{"formula": "Zr4SiN2H", "sg": "Cmcm", "xc": "DFT-r2SCAN", "volume per atom [Å³/atom]": 13.6}